First-principles data

Q: What does DFT-PBEsol give for RbSrCaO$_{6}$I (space group R3, #146) (5 GPa)?
A: The calculated minimum direct band gap is 3.337 eV.

Q: What does DFT-HSE06 give for K$_{2}$NaInI$_{4}$ (space group P2/m, #10)?
A: The calculated minimum direct band gap is 3.579 eV.

Q: What does r2SCANh give for AuSbO$_{4}$ (space group C2/c, #15)?
A: The calculated minimum direct band gap is 3.334 eV.

Task: estimate the PBEsol+D3 result for BaSr4N2S2 (space group C2/m).
Answer: calculated minimum direct band gap 0.983 eV

Q: What does r2SCAN+D4+SOC give for InAl$_{3}$P$_{2}$Sb$_{2}$ (space group R3m, #160) (+1.5% biaxial strain in (0001), no Poisson relaxation)?
A: The calculated minimum direct band gap is 0.643 eV.

Q: What does PBE0 give for RbTlTe (space group R3m, #160)?
A: The calculated minimum direct band gap is 2.973 eV.

Task: estimate the M06-SX result for ZrSn$_{2}$S$_{3}$Se$_{3}$ (space group P3m1, #156).
Answer: calculated minimum direct band gap 1.771 eV

Task: estimate the DFT (LDA) result for Ca$_{2}$MgAsSb (space group Cmc2$_{1}$, #36) (2 GPa).
Answer: calculated minimum direct band gap 1.076 eV

Q: What does HSE06+D3 give for AuPS$_{2}$ (space group Pm, #6)?
A: The calculated minimum direct band gap is 1.716 eV.

Task: estimate the HSE06+D3 result for Ca$_{2}$Ga$_{2}$S$_{5}$ (space group P-3m1, #164).
Answer: calculated minimum direct band gap 1.773 eV

Q: What does DD-RSH-CAM give for Cd2Zn4S3Se3 (space group P3m1) (-0.5% biaxial strain in the (10-10) plane)?
A: The calculated minimum direct band gap is 2.228 eV.

Task: estimate the PBE0@PBE result for Ga$_{3}$P$_{2}$As (space group P3m1, #156).
Answer: calculated minimum direct band gap 2.818 eV